Simulation summary

formula; symmetry; system; theory; E_f [eV]
YNi2GeP; I4mm; neutral Ge vacancy, 25-atom cell, from the pure elements; DFT (PBEsol); 2.4